DFT results

[DFT-r2SCAN] (Mg, Si)-codoped w-GaN with Mg on 16.7% and Si on 16.7% of cation sites, (0001) thin film under -2% biaxial strain, one quasirandom Ga32Mg8Si8N48 supercell (remark: not checked against measurements): static permittivity perpendicular to c (at fixed strain) = 8.99, static permittivity along c (at fixed strain) = 10.34
[DFT (LDA)] wurtzite GaN doped with 4.17% B on the cation sites, relaxed lattice parameters and positions (zero stress), one Ga46B2N48 SQS, no configurational averaging (remark: not checked against measurements): static permittivity perpendicular to c (at fixed strain) = 9.79, static permittivity along c (at fixed strain) = 10.76
[r2SCAN+rVV10] wurtzite Ga0.75Sc0.25N with Lu on 12.5% of the cation sites, stress-free, one quasi-random Ga30Sc12Lu6N48 cell (remark: not checked against measurements): static permittivity perpendicular to c (at fixed strain) = 10.70, static permittivity along c (at fixed strain) = 14.38
[DFT (LDA)] (Ca, Si)-codoped w-GaN with Ca on 8.33% and Si on 8.33% of cation sites, relaxed lattice parameters and positions (zero stress), one Ga40Ca4Si4N48 SQS, no configurational averaging (remark: not checked against measurements): static permittivity perpendicular to c (at fixed strain) = 10.28, static permittivity along c (at fixed strain) = 11.25
[DFT (LDA)] wurtzite Al0.83Sc0.17N with Gd on 4.17% of the cation sites, stress-free, one quasi-random Al38Sc8Gd2N48 cell: static permittivity perpendicular to c (at fixed strain) = 9.39, static permittivity along c (at fixed strain) = 11.80
[DFT-HSE06] (B, Lu)-codoped w-AlN with B on 8.33% and Lu on 8.33% of cation sites, relaxed lattice parameters and positions (zero stress), one Al40B4Lu4N48 SQS, no configurational averaging: static permittivity perpendicular to c (at fixed strain) = 8.84, static permittivity along c (at fixed strain) = 10.41
[DFT (LDA)] wurtzite AlN with Sc on 12.5% of the cation sites, stress-free, one quasi-random Al42Sc6N48 cell: static permittivity perpendicular to c (at fixed strain) = 8.73, static permittivity along c (at fixed strain) = 10.85
[DFT (LDA)] wurtzite-structure AlN with an overall cation-site Sc fraction of 33.3% and the dopants placed only in every other basal plane, unstrained Al32Sc16N48 supercell: static permittivity perpendicular to c (at fixed strain) = 9.96, static permittivity along c (at fixed strain) = 12.14